Computed values

The initial uptake of tricarbonyl(trimethylenemethane)ruthenium after the inhibitor bis(dimethylamino)dimethylsilane (100 Pa; a layer with a one-molecule gap in each cell wherever it stays) on clean Ru(0001) versus NH$_{2}$/NH$_{3}$-terminated AlN(0001) (3:1 ratio, all topmost Al atoms capped) (precursor at 10 Pa) was studied in transition-state theory on rev-vdW-DF2//r²SCAN+rVV10 (no better than guessing on published processes) (remark: this method missed its lab check on sticking probabilities; first steps on ideal surfaces, not a film's selectivity; this approach missed its lab check on selectivity; uptake on AlN may be too low; uptake on Ru(0001) may be too high), where its orders of magnitude by which uptake on Ru(0001) is faster than on AlN at 150 °C equals 20.4, its orders of magnitude by which uptake on Ru(0001) is faster than on AlN at 250 °C equals 17.3 and its orders of magnitude by which uptake on Ru(0001) is faster than on AlN at 350 °C equals 15.1.